Calculated properties

DFT-r2SCAN gives Ca3Pt4Ga7 (C2/m) an ε_2^inter(0.5 eV) of 106, an ε_2^inter(0.75 eV) of 68, an ε_2^inter(1 eV) of 48, an ε_2^inter(1.25 eV) of 33, an ε_2^inter(1.5 eV) of 27 and an ε_2^inter(2 eV) of 19.
DFT-r2SCAN gives Ti6O (Cmmm) an ε_2^inter(3 eV) of 16 and an ε_2^inter(5 eV) of 7.1.
DFT-r2SCAN predicts that Ni2Zr4H9 (P-1) has an ε_2^inter(0.5 eV) of 60, an ε_2^inter(0.75 eV) of 35, an ε_2^inter(1 eV) of 27, an ε_2^inter(1.25 eV) of 23, an ε_2^inter(1.5 eV) of 21 and an ε_2^inter(2 eV) of 17.
DFT-r2SCAN gives Mg2PdGa2 (C2/m) an ε_2^inter(0.5 eV) of 97, an ε_2^inter(0.75 eV) of 55, an ε_2^inter(1 eV) of 38, an ε_2^inter(1.25 eV) of 26, an ε_2^inter(1.5 eV) of 19 and an ε_2^inter(2 eV) of 14.
DFT-r2SCAN predicts that La2Pt5Ga4 (Fmmm) has an ε_2^inter(0.5 eV) of 67, an ε_2^inter(0.75 eV) of 67, an ε_2^inter(1 eV) of 37, an ε_2^inter(1.25 eV) of 20, an ε_2^inter(1.5 eV) of 16 and an ε_2^inter(2 eV) of 14.
DFT-r2SCAN predicts that Ga9Ir2 (Pc) has an ε_2^inter(0.5 eV) of 43, an ε_2^inter(0.75 eV) of 35, an ε_2^inter(1 eV) of 30, an ε_2^inter(1.25 eV) of 29, an ε_2^inter(1.5 eV) of 30 and an ε_2^inter(2 eV) of 29.
DFT-r2SCAN predicts that Au4Pd3Y2 (C2/m) has an ε_2^inter(3 eV) of 13 and an ε_2^inter(5 eV) of 7.7.
DFT-r2SCAN predicts that Cu4Nd3Ge4 (Immm) has an ε_2^inter(0.5 eV) of 29, an ε_2^inter(0.75 eV) of 19, an ε_2^inter(1 eV) of 16, an ε_2^inter(1.25 eV) of 16, an ε_2^inter(1.5 eV) of 24 and an ε_2^inter(2 eV) of 15.
DFT-r2SCAN gives PtPdTa2 (Cmmm) an ε_2^inter(0.5 eV) of 38, an ε_2^inter(0.75 eV) of 31, an ε_2^inter(1 eV) of 34, an ε_2^inter(1.25 eV) of 35, an ε_2^inter(1.5 eV) of 35 and an ε_2^inter(2 eV) of 23.
DFT-r2SCAN predicts that Al9Ni4Sc11 (Cmmm) has an ε_2^inter(0.5 eV) of 53, an ε_2^inter(0.75 eV) of 38, an ε_2^inter(1 eV) of 33, an ε_2^inter(1.25 eV) of 29, an ε_2^inter(1.5 eV) of 27 and an ε_2^inter(2 eV) of 21.
DFT-r2SCAN predicts that Ga2Zn2Au7 (C2/m) has an ε_2^inter(3 eV) of 8.9 and an ε_2^inter(5 eV) of 5.2.
DFT-r2SCAN gives Y2RuRhZn (Imm2) an ε_2^inter(3 eV) of 19 and an ε_2^inter(5 eV) of 5.9.
DFT-r2SCAN gives Ca2Ir2ZnGa3 (Cm) an ε_2^inter(3 eV) of 9.2 and an ε_2^inter(5 eV) of 4.6.
DFT-r2SCAN gives Ti2Ta2C3 (C2/m) an ε_2^inter(3 eV) of 13 and an ε_2^inter(5 eV) of 10.
DFT-r2SCAN gives Pt3MgCa2Si4 (P-4m2) an ε_2^inter(3 eV) of 6.1 and an ε_2^inter(5 eV) of 7.1.
DFT-r2SCAN predicts that NiMoWB2 (Imm2) has an ε_2^inter(0.5 eV) of 76, an ε_2^inter(0.75 eV) of 52, an ε_2^inter(1 eV) of 41, an ε_2^inter(1.25 eV) of 35, an ε_2^inter(1.5 eV) of 28 and an ε_2^inter(2 eV) of 27.
DFT-r2SCAN gives Sn3PdIr2Sc3 (P-62m) an ε_2^inter(3 eV) of 20 and an ε_2^inter(5 eV) of 10.
DFT-r2SCAN predicts that Sn4Pd9Sr2 (P-3m1) has an ε_2^inter(0.5 eV) of 73, an ε_2^inter(0.75 eV) of 28, an ε_2^inter(1 eV) of 19, an ε_2^inter(1.25 eV) of 14, an ε_2^inter(1.5 eV) of 12 and an ε_2^inter(2 eV) of 8.5.
DFT-r2SCAN gives AlZn2Ti9 (P4/mmm) an ε_2^inter(0.5 eV) of 76, an ε_2^inter(0.75 eV) of 64, an ε_2^inter(1 eV) of 50, an ε_2^inter(1.25 eV) of 38, an ε_2^inter(1.5 eV) of 29 and an ε_2^inter(2 eV) of 20.
DFT-r2SCAN predicts that CuLa2Ge3 (P-6m2) has an ε_2^inter(3 eV) of 12 and an ε_2^inter(5 eV) of 9.7.
DFT-r2SCAN gives Ga2PtRhLa (P4/nmm) an ε_2^inter(3 eV) of 10 and an ε_2^inter(5 eV) of 6.7.
DFT-r2SCAN gives Zn9Pt2La3 (Immm) an ε_2^inter(3 eV) of 9.9 and an ε_2^inter(5 eV) of 7.8.
DFT-r2SCAN gives Sn8Au2Pt (C2/m) an ε_2^inter(3 eV) of 10 and an ε_2^inter(5 eV) of 3.5.
DFT-r2SCAN gives Pt3NiB2 (Pm) an ε_2^inter(3 eV) of 14 and an ε_2^inter(5 eV) of 12.
DFT-r2SCAN gives Sc3Ni2In4 (P-6) an ε_2^inter(0.5 eV) of 16, an ε_2^inter(0.75 eV) of 19, an ε_2^inter(1 eV) of 37, an ε_2^inter(1.25 eV) of 33, an ε_2^inter(1.5 eV) of 30 and an ε_2^inter(2 eV) of 25.
DFT-r2SCAN gives Ga10PdBa2 (I4/mmm) an ε_2^inter(0.5 eV) of 73, an ε_2^inter(0.75 eV) of 52, an ε_2^inter(1 eV) of 38, an ε_2^inter(1.25 eV) of 26, an ε_2^inter(1.5 eV) of 20 and an ε_2^inter(2 eV) of 20.
DFT-r2SCAN predicts that Ag2Pd4Sr (I4/mmm) has an ε_2^inter(3 eV) of 12 and an ε_2^inter(5 eV) of 4.3.
DFT-r2SCAN gives SnCo2Y2C (Immm) an ε_2^inter(0.5 eV) of 36, an ε_2^inter(0.75 eV) of 26, an ε_2^inter(1 eV) of 22, an ε_2^inter(1.25 eV) of 16, an ε_2^inter(1.5 eV) of 15 and an ε_2^inter(2 eV) of 17.
DFT-r2SCAN predicts that Ga12InAg6 (R-3m) has an ε_2^inter(3 eV) of 8.1 and an ε_2^inter(5 eV) of 2.8.
DFT-r2SCAN gives IrB3 (P63/mmc) an ε_2^inter(0.5 eV) of 24, an ε_2^inter(0.75 eV) of 13, an ε_2^inter(1 eV) of 8.6, an ε_2^inter(1.25 eV) of 6.9, an ε_2^inter(1.5 eV) of 6.4 and an ε_2^inter(2 eV) of 6.7.
DFT-r2SCAN predicts that ScCa3Se4 (P4/mmm) has an ε_2^inter(0.5 eV) of 0.05, an ε_2^inter(0.75 eV) of 2.8, an ε_2^inter(1 eV) of 6.2, an ε_2^inter(1.25 eV) of 2.7, an ε_2^inter(1.5 eV) of 1.3 and an ε_2^inter(2 eV) of 0.34.
DFT-r2SCAN predicts that Ga3Au2Sc3 (Cmcm) has an ε_2^inter(0.5 eV) of 60, an ε_2^inter(0.75 eV) of 57, an ε_2^inter(1 eV) of 41, an ε_2^inter(1.25 eV) of 29, an ε_2^inter(1.5 eV) of 20 and an ε_2^inter(2 eV) of 15.